DFT results

Zn2KBO3Br2 (#155), antimony substituting for zinc (SbZn), 1 in every 14 substituted by r²SCAN → cell parameter a 4.948 Å, c-axis lattice parameter 29.07 Å, ⟨dNN⟩ (dopant site, 3-fold coordination) 2.228 Å, relative change in volume per atom 1.690 %
AlVO3(001) surface (#11), 14.0-Å-thick slab by PBEsol (remark: not the ground state) → magnetic moment 0.4 μB per atom
IrAsTe (P213), O substituting for As, 1 in 8 by optB88-vdW (remark: doubtful: the moment doesn't fit the electron count, so bands are partly filled on this k-mesh) → cell spin magnetic moment 0.554 μB, highest spin magnetic moment among all atomic sites 0.105 μB
Hf2S (#63) by r²SCAN → cell parameter a 3.372 Å, b-axis length 5.844 Å, c-axis lattice parameter 11.72 Å, crystallographic density Dx 11.19 g/cm3, average nearest-neighbor distance ⟨dNN⟩ 2.622 Å, mean nearest-neighbour (NN) distance of hafnium for a coordination number of 3 2.622 Å [measured: Hf2S (P63/mmc): density 11 g/cm³ (x-ray)]
NiPdCoFe (#99) by r²SCAN → DOS near EF (about ±0.4 eV) 0.777 states/eV per atom, degree of spin polarisation around EF -63.17 %, highest spin magnetic moment among all atomic sites 3.112 μB
Nb5Mn4Ru (P4/mmm), (110) surface, 6.5 Å film by HISS → DOS near EF (about ±0.2 eV) 0.394 states/eV per atom, degree of spin polarisation around EF -8.91 %, highest spin magnetic moment among all atomic sites 3.722 μB
GaZn2Sc3 (#123) by HSE06 (remark: doubtful: it includes the strain energy of another functional's geometry) → ΔEf -0.5 eV atom⁻¹
ZrScPSe (#160) by PBEsol → V/N 19 Å^3/atom